{"compound": "amorphous Si0.8Al0.2O1.63N0.18 on 4H-SiC", "method": "r²SCAN with hybrid band edges", "remark": "a learned potential made the glass; this method failed a lab check: barrier for electrons", "conduction band offset (CBO, Si0.8Al0.2O1.63N0.18 relative to 4H-SiC) [eV]": 2.227}
{"compound": "WTe2/HfSeS heterobilayer", "method": "HSE06 with r²SCAN's spin-orbit shift", "remark": "unreliable, as it has next to no gap", "calculated Eg(HfSeS) [eV]": 1.411, "calculated Eg(WTe2) [eV]": 1.139}
{"compound": "Pt3Sn (111)/1L-GaSe junction", "method": "r²SCAN+rVV10 with HSE06 band edges", "remark": "this method failed a lab check: a barrier's change between two contacts, against spectra", "n-type barrier height [eV]": 0.936, "p-type barrier height [eV]": 2.052}
{"compound": "I4/m Zr5Te4 (100)/P2/c InTaO4 (110) Schottky contact", "method": "r²SCAN+rVV10 with HSE06 band edges", "remark": "this method failed a lab check: a barrier's change between two metals on one substrate", "n-type barrier height [eV]": 1.31, "p-type barrier height [eV]": 4.05}